First-principles data

[DFT-PBEsol] rhombohedral VAlO3 in R3c, No. 161, no spin: density of states within about 0.4 eV of the Fermi level = 0.973 states/eV per atom
[r2SCAN+rVV10] monoclinic ordered Sn0.125Ge0.875Se in Cm, No. 8, +0.8% biaxial strain in the (001) plane (remark: doubtful): hole mass (harmonic mean over directions) = 1.281 m_e
[PBE+U] triclinic Ag2VAsO6 in P-1, No. 2: energy of formation = -1.51 eV/atom
[DFT-PBE] hexagonal MgMn6Ge6 in P6/mmm, No. 191: energy of formation = -0.15 eV/atom